HSE06 predicts that Al₂NP(112̄0) surface (No. 160) (film 3.4 angstroms in thickness) has a calculated E_gap of 3.60 eV. PBE gives Ca₂GaSn(010) surface (No. 38) (film 6.8 angstroms in thickness) a calculated E_gap of 0.00 eV. PBE gives FeSbO₄ (No. 109) a calculated E_gap of 0.00 eV. PBE gives TaWMoP3 (Pm) a calculated E_gap of 0.00 eV. LDA gives a (101̄0) surface slab of NbN (ca. 8 Å thick, outermost niobium exchanged for hafnium) a calculated E_gap of 0.00 eV. PBE predicts that Ge₂N₂O(010) surface (No. 36) (film 5.8 angstroms in thickness) has a calculated E_gap of 1.50 eV. HSE06@PBE predicts that orthorhombic CaCl₂ (No. 58) has a calculated E_gap of 7.12 eV. As measured, it has a band gap of 10.5 eV (single crystal, XPS and quantum yield). PBE+D3(BJ) predicts that the (11-20) surface of rhombohedral BiAlO3 (R3c) (8.1 Å film) has a calculated E_gap of 2.84 eV. HSE06+D3(BJ) predicts that Y₂ScGaN₄(112̄0) surface (No. 160) (film 8.2 angstroms in thickness) has a calculated E_gap of 1.61 eV. r2SCAN predicts that B-Ta₂O₅(001) surface (No. 15) (film 8.1 angstroms in thickness) has a calculated E_gap of 3.42 eV. When bulk Ta2O5 (phase not stated) is measured, the band gap is 4.2 eV (300 K). r2SCAN predicts that the (11-20) surface of ZnHgSTe (P3m1) (8.6 Å film) has a calculated E_gap of 1.51 eV. PBEsol gives Rb2PbSnCl6 (P4/m) a calculated E_gap of 1.47 eV. r²SCAN+rVV10 gives InGa₃TeS₃ (No. 156) a calculated E_gap of 0.61 eV. HSE06@PBE gives WMoSTe₃ (No. 26) a calculated E_gap of 1.01 eV. HSE06 predicts that Cs3BiSbBr9 (P3m1) has a calculated E_gap of 2.98 eV. PBE gives the (010) surface of SnSiO4 (Cmmm) (12.7 Å film) a calculated E_gap of 1.69 eV. PBE gives ordered AlP₀.₅As₀.₅(112̄0) surface (No. 160) (film 3.9 angstroms in thickness) a calculated E_gap of 2.09 eV. GFN1-xTB (tight binding) predicts that ordered Si₀.₂₅Ge₀.₇₅ (No. 156) has a calculated E_gap of 0.18 eV. HSE06@PBE gives a nanosheet of InGaSSe (No. 156) (layer count 4) a calculated E_gap of 1.35 eV. PBEsol gives Ag₂Cu₃Al₅ (No. 12) a calculated E_gap of 0.00 eV. PBE gives ordered In₀.₅Ga₀.₅Te(112̄0) surface (No. 166) (film 4.2 angstroms in thickness) a calculated E_gap of 0.43 eV. LDA predicts that a (001) surface slab of PbS (ca. 15 Å thick, outermost lead exchanged for cadmium) has a calculated E_gap of 0.00 eV. r2SCAN predicts that ordered In₀.₅Al₁.₅O₃ (No. 8) has a calculated E_gap of 4.02 eV. HSE06@PBE predicts that Sn₂PbGeSi₄O₁₆ (No. 8) has a calculated E_gap of 3.40 eV.